Calculated properties

| Formula | Symmetry | Case | Functional | Result |
|---|---|---|---|---|
| orthorhombic F₄Fe₂MnO₂ | Pbcn | - | r2SCAN+U+rVV10 | largest altermagnetic band splitting 0.04 eV; avg. altermagnetic splitting ΔE_avg 0.002 eV; energy by which the lowest altermagnetic ordering is favored over its best non-AM competitor 13.4 meV per magnetic atom |
| PbAl2O4 | Ama2 | gap: HSE06 | the Bethe-Salpeter equation (on r2SCAN's bands, from HSE06's gap) | E_opt (lowest bright exciton, band gap from HSE06) 4.53 eV |
| hexagonal B₆Gd₂Sc | P6/mmm | - | PBE | formation energy per atom -0.6 eV/atom |
| rhombohedral Ni₃O₄Rb₂ | R3̄m | - | HSE06 | computed band gap 3.6 eV |
| monoclinic mercury(II) cyanamide | P2₁/c | - | r2SCAN+D4 | net magnetic moment μ 0.0 μ_B/atom |
| rhombohedral Ni₄O₈Sr | R3̄m | - | r2SCAN+U | mass density 4.50 g/cm³ |
| BaSrCaZn3 | Amm2 | - | r2SCAN | cell volume per atom 32 Å^3/atom |
| tetragonal GeMn₂Se₄ | I4̄2m | - | r2SCAN | computed band gap 1.6 eV |